Computed values

r2SCAN meta-GGA run on tetragonal Tl3CoF6 (I4/mmm) finished: net magnetization = 0.00 Bohr magnetons per atom
r2SCAN meta-GGA run on monoclinic ordered Sn0.5Ge0.25Si0.25 (Pm), uniaxial [001] strain of -3%, laterally clamped finished: E(ε) − E(0) = 10.32 meV/atom, uniaxial normal stress (compression negative) = -3.990 GPa
HSE03 run on monoclinic Cr3SnO8 (C2/m) finished: maximum site-projected spin moment = 2.217 Bohr magnetons
HSE06@PBE run on tetragonal ordered AlP0.8As0.2 (I-4) finished: calculated Eg^dir = 2.657 eV